{"compound": "amorphous Al3O3N", "system": "one N2 molecule, at one cell's bottleneck, in a ring of 5 Al, 1 N and 4 O atoms, centred 1.27 Å from the nearest atom of the undisturbed glass, closest contact N to Al 2.04 Å", "method": "r2SCAN+rVV10", "remark": "a learned potential made the glass; bonds of the glass change; for the intact gas, which may also react with the glass; the gas is partly an ion, which semilocal DFT favours; one of the path's saddles is unconfirmed, so the barrier may be too low; a lower path may be missing", "length of the activated jump [angstrom]": 2.0, "maximum displacement of any glass atom between the initial and final states of the hop [angstrom]": 0.8, "hopping barrier for that one jump from its shallower minimum, using coarser settings [eV]": 0.01, "ETS − E(deeper site) for that single hop at coarser settings [eV]": 1.24}
{"compound": "a-La₂Si₂O₇", "system": "one Ne atom, at one cell's bottleneck, in a ring of 3 La, 2 Si and 5 O atoms, centred 1.39 Å from the nearest atom of the undisturbed glass, closest contact Ne to O 2.40 Å", "method": "r2SCAN+rVV10", "remark": "a learned potential made the glass; bonds of the glass change; the energy may include a settling of the glass; the top is approximate, as no saddle converged", "length of the activated jump [angstrom]": 5.2, "maximum displacement of any glass atom between the initial and final states of the hop [angstrom]": 0.4, "hopping barrier for that one jump from its shallower minimum, using coarser settings [eV]": 0.88, "ETS − E(deeper site) for that single hop at coarser settings [eV]": 1.48}